Calculated properties

Within DFT-PBEsol, cubic CaYCuSi (F-43m) is found to have an E_form of -0.4 eV per atom.